compound, symmetry, functional, result
Y2IrAuIn4, Amm2, r2SCAN, volume-normalised absorption cross-section of a small spherical particle in water over 400–700 nm 15 μm²/μm³; volume-normalised absorption cross-section of a small spherical particle in water over 700–1350 nm 5.1 μm²/μm³
As1 K1 Pb1, "P63mc, No. 186", r²SCAN+rVV10, theoretical bandgap 0.56 eV
Ge2 K2 O7 Sn2, "P-3m1, No. 164", r2SCAN, n-type DOS effective mass 0.98 mₑ; effective conduction band density of states (300 K) 2.4e+19 cm^-3; ΔE to next CB 2.08 eV; hole effective mass 1.9 mₑ; density of states effective mass of holes 2.3 mₑ; effective valence band density of states (300 K) 8.7e+19 cm^-3
La2 Pd4 Zn5, "Fmmm, No. 69", r2SCAN, Re(ε) at 633 nm -6.0; imaginary part of the dielectric constant at a wavelength of 633 nm 13
Br6 Na2 Re1, "R-3, No. 148", r²SCAN+rVV10, effective hole mass parallel to the ab plane 2.6 mₑ; c-axis hole effective mass 2.8 mₑ
SrAg5Ge2, Immm, r2SCAN, formation enthalpy -0.13 eV atom⁻¹
Fe3 Ir1 Y2, "P63/mmc, No. 194", r2SCAN, worst-axis ρ0λ 35.2 ×10⁻¹⁶ Ω m²; transport spin polarization 53 %
PbMn3(CO3)4, R32, r²SCAN+U, effective hole mass parallel to the ab plane 5.9 mₑ; c-axis hole effective mass 3.7 mₑ
La6YMg2, Fmmm, r2SCAN, formation enthalpy -0.01 eV atom⁻¹
Cu3 Y7, "P63mc, No. 186", r2SCAN, DOS(EF) 0.83 per eV per atom
K3YAc2O6, C2/m, r²SCAN shifted to the HSE06 gap, long-wavelength limit of the optical refractive index n∞ 1.82; high-frequency dielectric constant 3.32; index of refraction n for 589 nm light 1.85; Δn(λ → ∞) 0.073; Δn at 589 nm 0.079; reciprocal dispersive power 37
Sr3RhZn3, C2/m, r2SCAN, "plasma frequency 2.83 eV; root-mean-square Fermi velocity 3.57 ×10⁵ m/s; electrical resistivity times electron MFP 24.9 ×10⁻¹⁶ Ω m²; ħω_p,min 2.20 eV; largest intraband plasma frequency 3.27 eV; ρ0λ along the best axis 19.9 ×10⁻¹⁶ Ω m²"
Cr2 Ge1 S6 V1, "R3, No. 146", HSE06, theoretical bandgap 1.03 eV
Ag1 Au1 In1 La1, "F-43m, No. 216", r2SCAN, lanthanum 5d density of states at the Fermi energy per eV per lanthanum atom 0.63; lanthanum 4f density of states at the Fermi energy per eV per lanthanum atom 0.056; silver 4d density of states at the Fermi energy per eV per silver atom 0.047; gold 5d density of states at the Fermi energy per eV per gold atom 0.065; indium 5s density of states at the Fermi energy per eV per indium atom 0.016; indium 5p density of states at the Fermi energy per eV per indium atom 0.49
Ba1 In4 La3, "Pmma, No. 51", r2SCAN, V/N 32.3 Å^3/atom
Rh1 Y2 Zn2, "C2/c, No. 15", r2SCAN, Zn quadrupolar coupling magnitude 12.7 MHz; highest-frequency Zn NQR line 3.47 MHz